Computed values

MgGeO3 (100) (C2/m), film 11.6 angstroms in thickness | GGA-PBEsol (remark: doubtful: it includes the strain energy of another functional's geometry) | γ_surf 0.85 J/m^2
KCl (potassium chloride), (001)-oriented surface, film 6.2 angstroms in thickness | WC (remark: doubtful: it includes the strain energy of another functional's geometry) | γ_surf 0.11 J/m^2 [experimental value: surface energy 0.11 J/m² (single crystal, (001) face, 298 K, in air, cleavage)]
KInS2 (potassium indium sulfide) (I-42d), (110)-oriented surface, film 7.6 angstroms in thickness | PET-OMAD-S (machine-learned potential) | γ_surf 0.37 J/m^2
NiIrSi2 (nickel iridium silicide) (Pmn21), (100)-oriented surface, film 3.4 angstroms in thickness | GGA-PBEsol | γ_surf 2.11 J/m^2
Co-Fe compound CoFe (P21/m), (010)-oriented surface, film 6.0 angstroms in thickness | MEAM (force field) | γ_surf 2.28 J/m^2
Fe2S3 (iron sulfide) (R-3c), (0001)-oriented surface, film 6.9 angstroms in thickness | GGA-PBE (remark: doubtful) | γ_surf 1.20 J/m^2
NaZnP (sodium zinc phosphide) (P4/nmm), (100)-oriented surface, film 12.0 angstroms in thickness | SevenNet-l3i5+D3(BJ) (machine-learned potential) | γ_surf 0.73 J/m^2
Ga2AlP3 (gallium aluminum phosphide) (P3m1), (11-20)-oriented surface, film 5.7 angstroms in thickness | GGA-PBE (remark: doubtful: it includes the strain energy of another functional's geometry) | γ_surf 0.88 J/m^2
D022 VNi3 (100), film 3.5 angstroms in thickness | GGA-PBEsol | γ_surf 2.95 J/m^2
θ-Al2O3 (C2/m), (100) surface, 11.5 Å film | MACE-MPA-0 (machine-learned potential) | γ_surf 0.63 J/m^2 [experimental value: Al2O3 (phase not stated): mean surface energy 0.9 J/m²]
Hf2CSi (100) (Pmn21), film 6.4 angstroms in thickness | GGA-PBE (remark: doubtful: it includes the strain energy of another functional's geometry) | γ_surf 2.03 J/m^2
Hf2PtNiGe2 (hafnium platinum nickel germanide) (R3m), (11-20)-oriented surface, film 4.2 angstroms in thickness | GGA-PBEsol | γ_surf 2.07 J/m^2
MgCd2Te3 (magnesium cadmium telluride) (Imm2), (010)-oriented surface, film 20.6 angstroms in thickness | PBE+D3 (remark: doubtful: it includes the strain energy of another functional's geometry) | γ_surf 0.35 J/m^2
CdHgSSe (11-20) (R3m), film 6.4 angstroms in thickness | GGA-PBEsol | γ_surf 0.31 J/m^2
Nb3Mo4 (C2/m), (110) surface, 4.4 Å film | GGA-PBE (remark: doubtful: it includes the strain energy of another functional's geometry) | γ_surf 2.77 J/m^2
Ni (001), film 12.1 angstroms in thickness | GGA-PBE (remark: doubtful: it includes the strain energy of another functional's geometry) | γ_surf 2.22 J/m^2 [experimental value: Ni (Fm-3m): mean surface energy 1.82 J/m²]